First-principles data

Crystal  Symmetry  Theory  Energy relative to the composition-weighted average of HgTe and MgTe in their F-43m forms [meV/atom]
Mg3HgTe4  P-43m  r2SCAN+D4  9.014
MgHgTe2  P-4m2  LDA  12.56